Computed values

Q: What does PBEsol give for TaCrSr2O6 in P4/mbm (ferromagnetic)?
A: The volume is 12.1 Å³ per atom.

Task: estimate the MACE-MPA-0 (machine-learned potential) result for KCd2Zn2As3 in R-3m.
Answer: volume 25.5 Å³ per atom

Q: What does r²SCAN give for ThNa2As2 in P-3m1 (with the lattice vectors of Na2ThP2)?
A: The shear modulus (Hill average) is 32.35 GPa, the Young's modulus (Hill average) is 83.37 GPa, the elastic constant C11 is 119.4 GPa, the elastic constant C12 is 45.19 GPa and the elastic constant C13 is 44.11 GPa.

Task: estimate the SevenNet-l3i5 (machine-learned potential) result for PbMnSc in P4/nmm.
Answer: shear modulus (Hill average) 14.74 GPa, Young's modulus (Hill average) 41.05 GPa, elastic constant C11 78.26 GPa, elastic constant C12 71.57 GPa, elastic constant C13 49.09 GPa and elastic constant C33 80.70 GPa